{"compound": "CuCoSnSe4", "space_group": "Imma", "method": "hybrid DFT (HSE06)", "calculated energy band gap [eV]": 0.71}